Calculated properties

1. ZnGaInO$_{4}$ (space group No. 10), N atom occupying an O lattice site next to a H interstitial, Ga and Zn ordered in rows, charge 0, Cs symmetry, local vibrational mode: the 2nd highest of 3, a bend or wag of H across its bond to N: PBEsol at r2SCAN's lattice ω$_{harm}$ 955 1/cm